Calculated properties

When a free-standing 2D crystal of Zr3SSe5 (at the lattice parameters of Pt3SSe5) is calculated with HSE06, the CBM depth below vacuum is 5.0 eV.

When a sheet of PtS2 (on the lattice of PtSe2) is calculated with HSE06, the CBM depth below vacuum is 4.7 eV.